First-principles data

At the LDA level, Cd₃ZnS₄ (space group P4̄3m) (under an applied pressure of 3 GPa) (remark: without LO-TO splitting) shows a top zone-centre optical mode of 327 cm⁻¹.